Q: What does TASK give for O interstitial close to the Si(110)/SiO₂ interface (2.0 Å into the Si from interface 1, bonded to 2 Si at charge 0) (remark: one site in one model; shallow levels aren't counted)?
A: The single stable charge state over the full range of E_F in the Si gap is 0.00 e.